DFT results

Q: What does r2SCAN+D3(BJ) give for CaTiH5 (Imma)?
A: The magnetic moment is 0.1 μB/atom.

Task: estimate the DFT-r2SCAN result for VHfTaO6 (P42nm).
Answer: magnetic moment 0.2 μB/atom

Task: estimate the DFT-r2SCAN result for RhCoAl2 (P4/mmm) (P4/mmm order with 67% unlike pairs) (remark: doubtful).
Answer: magnetic moment 0.1 μB/atom

Q: What does DFT-PBEsol give for Hf2TiCrN4 (Pmm2) (+1.6% biaxial strain in the (100) plane) (remark: doubtful: the k-mesh, or the interpolation on it, may be too coarse)?
A: The magnetic moment is 0.3 μB/atom.